{"compound": "Si₃Ge:In (P-4m2, [In] = 7.5×10²⁰ cm⁻³, 2.08% of Si sites)", "system": "ordered alloy, periodic array of neutral dopants, site beside 2 Si and 2 Ge, at the undoped r2SCAN lattice, site symmetry mm2, no spin-orbit coupling", "method": "r2SCAN", "remark": "not checked against measurements; another form is close in energy, and other methods may prefer it", "rigid-band Fermi energy measured downward from the valence band edge of the dopant-free host at matched hole density [eV]": 0.285, "DOS at the Fermi level in the rigid-band approximation (undoped host, same hole density) [per eV per cm³]": 4.4e+21}
{"compound": "bulk InAs (F-43m) in which 3.12% of the indium sites are occupied by zinc (impurity density 5.6×10²⁰ cm⁻³)", "system": "periodically arranged neutral impurities, cell dimensions from r2SCAN+rVV10 for the undoped crystal, no spin-orbit interaction", "method": "TASK on r2SCAN geometries", "remark": "not checked against measurements", "E_V − E_F [eV]": 0.184, "depth of E_F below the CB edge [eV]": 0.860}
{"compound": "2H-phase WS₂ (P63/mmc) with 6.25% substitution of As for S (dopant density 2.3×10²¹ cm⁻³)", "system": "bulk layered host at its undoped r2SCAN+rVV10 lattice constants, regularly spaced neutral dopants, without spin-orbit effects", "method": "TASK on r2SCAN+rVV10 geometries", "remark": "not checked against measurements", "rigid-band Fermi energy measured downward from the valence band edge of the dopant-free host at matched hole density [eV]": 0.754, "DOS at the Fermi level in the rigid-band approximation (undoped host, same hole density) [per eV per cm³]": 9.5e+21}
{"compound": "Si₃Ge (P-4m2) containing 1.5×10²¹ Al atoms/cm³ in place of 12.5% of the Ge atoms", "system": "ordered alloy, periodically repeated neutral dopants, lattice constants fixed at the undoped r2SCAN values, no SOC", "method": "LAK on r2SCAN geometries", "remark": "not checked against measurements", "E_V − E_F [eV]": 0.386, "depth of E_F below the CB edge [eV]": 1.260}
{"compound": "crystalline germanium (Fd-3m) with 6.8×10²⁰ cm⁻³ of boron impurities occupying 1.56% of the lattice sites", "system": "neutral dopants in a periodic supercell, undoped r2SCAN lattice parameters, without SOC, CBM taken at L", "method": "LAK on r2SCAN geometries", "remark": "not checked against measurements", "rigid-band Fermi energy measured downward from the valence band edge of the dopant-free host at matched hole density [eV]": 0.322, "DOS at the Fermi level in the rigid-band approximation (undoped host, same hole density) [per eV per cm³]": 3.5e+21}
{"compound": "Si₃Ge:Ga (P-4m2, [Ga] = 2.5×10²⁰ cm⁻³, 2.08% of Ge sites)", "system": "ordered alloy, periodically repeated neutral dopants, lattice constants fixed at the undoped r2SCAN values, no SOC", "method": "r2SCAN", "remark": "not checked against measurements", "E_V − E_F [eV]": 0.156, "depth of E_F below the CB edge [eV]": 0.675}
{"compound": "2H-phase MoS₂ (P63/mmc) with 2.08% As-for-S substitution (dopant concentration 7.7×10²⁰ cm⁻³)", "system": "bulk layered host at its undoped r2SCAN+rVV10 lattice constants, regularly spaced neutral dopants, without spin-orbit effects", "method": "r2SCAN on r2SCAN+rVV10 geometries", "remark": "not checked against measurements", "E_V − E_F (undoped host with the same number of holes in jellium) [eV]": 0.380}
{"compound": "P6₃mc phase of GaN with 2.08% of its gallium atoms replaced by zinc (9.2×10²⁰ cm⁻³)", "system": "neutral dopants arranged periodically, fixed undoped r2SCAN cell, without spin-orbit interaction", "method": "r2SCAN", "remark": "not checked against measurements", "E_V − E_F (undoped host with the same number of holes in jellium) [eV]": 0.133}
{"compound": "2H-WSe2 (P63/mmc) with V on 2% of the W sites (3.2×10²⁰ cm⁻³)", "system": "bulk layered crystal, periodic array of neutral dopants, at the undoped r2SCAN+rVV10 lattice, no spin-orbit coupling", "method": "LAK on r2SCAN+rVV10 geometries", "remark": "not checked against measurements; the sampled k-points may miss some valleys", "E_V − E_F [eV]": 0.175, "depth of E_F below the CB edge [eV]": 1.339}
{"compound": "InAs (F-43m) with Ge on 6.25% of the As sites (1.1×10²¹ cm⁻³)", "system": "periodic array of neutral dopants, at the undoped r2SCAN+rVV10 lattice, no spin-orbit coupling", "method": "TASK on r2SCAN geometries", "remark": "not checked against measurements", "rigid-band Fermi energy measured downward from the valence band edge of the dopant-free host at matched hole density [eV]": 0.292, "DOS at the Fermi level in the rigid-band approximation (undoped host, same hole density) [per eV per cm³]": 6.1e+21}
{"compound": "bulk GaAs (F-43m) in which 3.12% of the gallium sites are occupied by beryllium (impurity density 6.9×10²⁰ cm⁻³)", "system": "neutral dopants arranged periodically, fixed undoped r2SCAN cell, without spin-orbit interaction", "method": "r2SCAN", "remark": "not checked against measurements", "rigid-band Fermi energy measured downward from the valence band edge of the dopant-free host at matched hole density [eV]": 0.225, "DOS at the Fermi level in the rigid-band approximation (undoped host, same hole density) [per eV per cm³]": 4.7e+21}
{"compound": "bulk InP (F-43m) in which 3.7% of the phosphorus sites are occupied by silicon (impurity density 7.3×10²⁰ cm⁻³)", "system": "periodically arranged neutral impurities, cell dimensions from r2SCAN+rVV10 for the undoped crystal, no spin-orbit interaction", "method": "HSE06 on r2SCAN geometries", "remark": "not checked against measurements", "E_V − E_F [eV]": 0.204, "depth of E_F below the CB edge [eV]": 1.452}
{"compound": "2H-MoS2 (P63/mmc) with Nb on 4.17% of the Mo sites (7.7×10²⁰ cm⁻³)", "system": "bulk layered crystal, periodic array of neutral dopants, at the undoped r2SCAN+rVV10 lattice, no spin-orbit coupling", "method": "HSE06 on r2SCAN+rVV10 geometries", "remark": "not checked against measurements", "E_V − E_F (undoped host with the same number of holes in jellium) [eV]": 0.426}
{"compound": "SiGe (F-43m) with Ga on 3.7% of the Ge sites (8.7×10²⁰ cm⁻³)", "system": "ordered alloy, periodic array of neutral dopants, at the undoped r2SCAN lattice, no spin-orbit coupling", "method": "LAK on r2SCAN geometries", "remark": "not checked against measurements", "E_V − E_F [eV]": 0.318, "depth of E_F below the CB edge [eV]": 1.361}
{"compound": "2H-phase MoTe₂ (P63/mmc) with 3.12% Nb-for-Mo substitution (dopant concentration 4.1×10²⁰ cm⁻³)", "system": "bulk layered host at its undoped r2SCAN+rVV10 lattice constants, regularly spaced neutral dopants, without spin-orbit effects", "method": "r2SCAN on r2SCAN+rVV10 geometries", "remark": "not checked against measurements", "rigid-band Fermi energy measured downward from the valence band edge of the dopant-free host at matched hole density [eV]": 0.121, "DOS at the Fermi level in the rigid-band approximation (undoped host, same hole density) [per eV per cm³]": 7.3e+21}
{"compound": "Si₃Ge:In (P-4m2, [In] = 2.5×10²⁰ cm⁻³, 2.08% of Ge sites)", "system": "ordered alloy, periodically repeated neutral dopants, lattice constants fixed at the undoped r2SCAN values, no SOC", "method": "r2SCAN", "remark": "not checked against measurements", "E_V − E_F [eV]": 0.171, "depth of E_F below the CB edge [eV]": 0.648}
{"compound": "crystalline germanium (Fd-3m) with 6.8×10²⁰ cm⁻³ of thallium impurities occupying 1.56% of the lattice sites", "system": "neutral dopants in a periodic supercell, undoped r2SCAN lattice parameters, without SOC, CBM taken at L", "method": "LAK on r2SCAN geometries", "remark": "not checked against measurements", "rigid-band Fermi energy measured downward from the valence band edge of the dopant-free host at matched hole density [eV]": 0.322, "DOS at the Fermi level in the rigid-band approximation (undoped host, same hole density) [per eV per cm³]": 3.5e+21}
{"compound": "bulk SiGe (F-43m) in which 1.56% of the silicon sites are occupied by aluminum (impurity density 3.7×10²⁰ cm⁻³)", "system": "ordered alloy, periodically repeated neutral dopants, lattice constants fixed at the undoped r2SCAN values, no SOC", "method": "TASK on r2SCAN geometries", "remark": "not checked against measurements", "E_V − E_F (undoped host with the same number of holes in jellium) [eV]": 0.213}
{"compound": "bulk SiGe (F-43m) in which 3.7% of the silicon sites are occupied by indium (impurity density 8.7×10²⁰ cm⁻³)", "system": "ordered alloy, periodically repeated neutral dopants, lattice constants fixed at the undoped r2SCAN values, no SOC", "method": "HSE06 on r2SCAN geometries", "remark": "not checked against measurements", "rigid-band Fermi energy measured downward from the valence band edge of the dopant-free host at matched hole density [eV]": 0.323, "DOS at the Fermi level in the rigid-band approximation (undoped host, same hole density) [per eV per cm³]": 4.3e+21}
{"compound": "4H-SiC (P63mc) with Ga on 2.78% of the Si sites (1.3×10²¹ cm⁻³)", "system": "periodic array of neutral dopants, site beside 4 C (hexagonal), at the undoped r2SCAN lattice, site symmetry 3m, no spin-orbit coupling", "method": "TASK on r2SCAN geometries", "remark": "not checked against measurements; another form is close in energy, and other methods may prefer it", "E_V − E_F [eV]": 0.171, "depth of E_F below the CB edge [eV]": 3.063}
{"compound": "Si₃Ge (P-4m2) containing 1.5×10²¹ Ga atoms/cm³ in place of 4.17% of the Si atoms", "system": "ordered alloy, periodic array of neutral dopants, site beside 2 Si and 2 Ge, at the undoped r2SCAN lattice, site symmetry mm2, no spin-orbit coupling", "method": "TASK on r2SCAN geometries", "remark": "not checked against measurements; another form is close in energy, and other methods may prefer it", "E_V − E_F [eV]": 0.449, "depth of E_F below the CB edge [eV]": 1.109}
{"compound": "bulk SiGe (F-43m) in which 3.12% of the silicon sites are occupied by boron (impurity density 7.3×10²⁰ cm⁻³)", "system": "ordered alloy, periodically repeated neutral dopants, lattice constants fixed at the undoped r2SCAN values, no SOC", "method": "HSE06 on r2SCAN geometries", "remark": "not checked against measurements", "rigid-band Fermi energy measured downward from the valence band edge of the dopant-free host at matched hole density [eV]": 0.291, "DOS at the Fermi level in the rigid-band approximation (undoped host, same hole density) [per eV per cm³]": 4e+21}
{"compound": "crystalline germanium (Fd-3m) with 8.1×10²⁰ cm⁻³ of gallium impurities occupying 1.85% of the lattice sites", "system": "neutral dopants in a periodic supercell, undoped r2SCAN lattice parameters, without SOC, CBM taken at L", "method": "r2SCAN", "remark": "not checked against measurements", "E_V − E_F [eV]": 0.361, "depth of E_F below the CB edge [eV]": 0.771}
{"compound": "2H-phase WS₂ (P63/mmc) with 2.08% As-for-S substitution (dopant concentration 7.7×10²⁰ cm⁻³)", "system": "bulk layered host at its undoped r2SCAN+rVV10 lattice constants, regularly spaced neutral dopants, without spin-orbit effects", "method": "LAK on r2SCAN+rVV10 geometries", "remark": "not checked against measurements", "rigid-band Fermi energy measured downward from the valence band edge of the dopant-free host at matched hole density [eV]": 0.437, "DOS at the Fermi level in the rigid-band approximation (undoped host, same hole density) [per eV per cm³]": 3e+21}